transition-state theory on rev-vdW-DF2//r2SCAN+rVV10 predicts that the ligand transfer F* + SiCl3(CH3) → Cl* + SiFCl2(CH3), which hands Cl to a top Zn atom (originally bonded to 5 F) on ZnF2(110) (1.65 nm² surface cell) (remark: r2SCAN+rVV10 missed its lab check on barriers) has a log10 of the reaction rate per free site (s⁻¹) from the gas at 1 Torr and 150 °C of 0.3, a log10 of the reaction rate per free site (s⁻¹) from the gas at 1 Torr and 250 °C of 0.3, a log10 of the reaction rate per free site (s⁻¹) from the gas at 1 Torr and 350 °C of 0.3, a base-10 logarithm of the forward rate constant in s⁻¹ at 150 °C, with the adsorbed state as the initial state of 3.2, a base-10 logarithm of the forward rate constant in s⁻¹ at 250 °C, with the adsorbed state as the initial state of 4.8 and a base-10 logarithm of the forward rate constant in s⁻¹ at 350 °C, with the adsorbed state as the initial state of 5.9.
r2SCAN predicts that Ti(Mo) in Mo2C (Pbcn) (remark: not checked against measurements) has a Ti impurity formation energy, referenced to bulk Ti and bulk Mo of -1.52 eV.
RPBE gives N at a vacancy of Pd near Pd on Al's site in Al3Pd2 (P-3m1) (replacing one 1a Al atom) (remark: not checked against measurements; probably only metastable against splitting into two defects) a relative formation energy versus the interstitial N–Al vacancy complex, vacancy on the 1an Al site of -0.19 eV.
r2SCAN on r2SCAN+rVV10 geometries gives a surface O atom (bonded to H and 2 Zn; 0.2 Å above the adsorbate-free surface's top heavy atom; one of 2 alike) beside intact adsorbed pyridine on hydroxylated wurtzite ZnO(0001), with 5.6 bridging OH per nm² (coverage 0.92 per nm²) (remark: the slab has an unscreened polarization field; a bond of the surface opens) a ground-state Bader charge of O of -1.27 e, a final-state Bader charge of O, including the core-hole charge of -0.80 e and a difference between the highest and lowest initial-state O 1s shifts of like atoms of 0.05 eV.